Calculated properties

* AuAl2 (Fm-3m), antisite disorder, long-range order parameter 0.74, where 1 is ordered and 0 random, atoms at rest, averaged over directions: LDA + Kubo-Greenwood on PBEsol geometries (remark: not checked against measurements; spin-orbit coupling, which is left out, would probably raise it) residual resistivity 26.9 μΩ cm
* ZrO2 (P42/nmc), Ni on Zr's site: r²SCAN with HSE06 band edges (remark: less sure for a partly filled d or f shell; an unsure finite-size correction; a charge may not be stable; the host's gap may be too narrow; this method missed its lab check) transition level above valence band (+6/+5) 0.69 eV, transition level below conduction band (+6/+5) 5.02 eV
* gas-phase reaction iPr-dad → CH3CH(CH3)NCHCHNCHCH3 + CH3, iPr-dad: 1,4-diisopropyl-1,4-diazabutadiene: r²SCAN-D4//PBE0-D3(BJ) reaction enthalpy at 298 K 246.6 kJ/mol
* bare (110)-oriented molybdenum surface, ordered monolayer of the carboxylic acid C7H6O2 (R-COOH → RCOO* + ½ H2, R = phenyl), molecular coverage 4.09 nm⁻², 2 per periodic cell: optB88-vdW on rev-vdW-DF2 geometries (remark: not checked against measurements; a carboxylate has bent over, and binds through its carbon too) reaction energy per molecule (from the uncoated surface and the gas, negative if favourable) -2.73 eV
* bare Co(0001), reaction HfCl4 → HfCl3* + Cl* at a full inhibitor layer of ethanol (bound by EtOH → C2H5O* + ½ H2; 5.4 per nm²), 1.47 nm² cell: rev-vdW-DF2//r²SCAN+rVV10 (remark: not checked against measurements; the inhibitors move aside, over an unknown barrier; the top may be a constrained point on the way into the layer) transition-state energy (relative to the separated reactants) 0.23 eV, shift of the transition-state energy by the inhibitor (inhibited less uninhibited surface, each at its best site) 1.97 eV
* Ga2O3 (C2/m, #12), β-Ga2O3 prototype, lattice parameters b < c < a, monoclinic angle β = 104°, equal biaxial tensile strains in (010), σ_⊥ = 0: DFT (r2SCAN) (remark: past the first instability in r2SCAN) strain normal to the plane (at 8% biaxial strain) -3.4 %, strain normal to the plane (at 8.5% biaxial strain) -3.5 %, strain normal to the plane (at 9% biaxial strain) -3.7 %, strain normal to the plane (at 10% biaxial strain) -3.8 %, strain normal to the plane (at 11% biaxial strain) -3.8 %, strain normal to the plane (at 12% biaxial strain) -3.8 %
* gaseous HfCl(OMe)2⁺, singlet, cation of: chlorodimethoxohafnium: ωB97X-D3(BJ) Hirshfeld charge on the Hf atom 1.20 e, Hirshfeld charge on the Cl atom -0.11 e, Hirshfeld charge on each methoxo ligand -0.04 e
* amorphous Si3N4 with surface densities of 4.3 NH2 and 4.3 NH per nm², reaction N-H* + Hf(NMe2)4 → N-Hf(NMe2)3* + HNMe2 (Hf(NMe2)4 = tetrakis(dimethylamido)hafnium) at a full inhibitor layer of HCOOH (bound by HCOOH + NH2* → CHO2* + NH3; 4.3 per nm²), 1.16 nm² of surface per supercell: ωB97M-V//r²SCAN+rVV10 (remark: not checked against measurements; its edge-sharing tetrahedra may be unusually reactive; one patch of a glass that a learned potential made; the slab has a lower form) reaction energy (from the separated reactants to the adsorbed products) -1.45 eV